First-principles data

rutile germanium dioxide (P42/mnm), titanium interstitial by HSE06 → nearest-neighbor Ti-O distance (charge state +4) 1.77 Å, nearest-neighbor Ti-O distance (charge state +2) 1.83 Å